Task: estimate the transition-state theory on rev-vdW-DF2//r2SCAN+rVV10 result for the reaction O-H* + MoO2Cl2 → O-MoO2Cl* + HCl at a full inhibitor layer of methanesulfonic acid (bound by MeSO3H + OH* → CH3SO3* + H2O; 3.4 per nm²), less one molecule per cell, on a-SiO2 (4.1 OH/nm²) (1.45 nm² periodic slab, gas held at 10 Pa) (remark: not checked against measurements; one patch of a glass that a learned potential made; the slab has a lower form; with estimated vibrations).
Answer: log10(net TOF / s⁻¹) at 250 °C, without competing reactions -5.6, log10(net TOF / s⁻¹) at 400 °C, without competing reactions -4.6 and log10(net TOF / s⁻¹) at 550 °C, without competing reactions -3.9

Task: estimate the transition-state theory on rev-vdW-DF2//r2SCAN+rVV10 result for the reaction [C5H14NSi]* + AlMe3 → Me* + [C5H14NSi]AlMe2* (AlMe3 = trimethylaluminium) at a full inhibitor layer of (dimethylamino)trimethylsilane (bound by SiMe3(NMe2) → SiC5H14N* + ½ H2; 1.9 per nm²) on Ru(0001) (clean surface) (1.57 nm² periodic slab, gas held at 10 Pa) (remark: not checked against measurements; an unconfirmed saddle; other bonds change too; with estimated vibrations).
Answer: log10(net TOF / s⁻¹) at 150 °C, without competing reactions -10.4, log10(net TOF / s⁻¹) at 250 °C, without competing reactions -8.7 and log10(net TOF / s⁻¹) at 350 °C, without competing reactions -8.3

Q: What does transition-state theory on HSE06-D3(BJ)//r2SCAN+rVV10 give for the reaction MoCl5 → MoCl4* + Cl* at a full inhibitor layer of butanethiol (bound by BuSH → C4H9S* + H*; 0.8 per nm²) on clean amorphous HfO2 (1.19 nm² periodic slab, gas held at 10 Pa) (remark: not checked against measurements; from a constrained structure, not a true saddle; its electronic state is in doubt; one patch of a glass that a learned potential made; the product can fall back, so it assumes a further step that takes 1 s; with estimated vibrations)?
A: The log10(net TOF / s⁻¹) at 250 °C, without competing reactions is 3.4, the log10(net TOF / s⁻¹) at 400 °C, without competing reactions is 2.7 and the log10(net TOF / s⁻¹) at 550 °C, without competing reactions is 2.2.

Q: What does transition-state theory on optB88-vdW//r2SCAN+rVV10 give for the reaction Mo(NtBu)2(NMe2)2 → Mo(NtBu)(NMe2)2* + NtBu* (Mo(NtBu)2(NMe2)2 = bis(tert-butylimido)bis(dimethylamido)molybdenum) at a full inhibitor layer of (dimethylamino)trimethylsilane (bound by SiMe3(NMe2) → SiC5H14N* + ½ H2; 2.0 per nm²), less one molecule per cell, on Mo(110) (clean surface) (1.54 nm² periodic slab, gas held at 10 Pa) (remark: not checked against measurements; the inhibitors move aside, over an unknown barrier; the product can fall back, so it assumes a further step that takes 1 s; with estimated vibrations)?
A: The log10(net TOF / s⁻¹) at 150 °C, without competing reactions is 1.6, the log10(net TOF / s⁻¹) at 250 °C, without competing reactions is 1.3 and the log10(net TOF / s⁻¹) at 350 °C, without competing reactions is 1.1.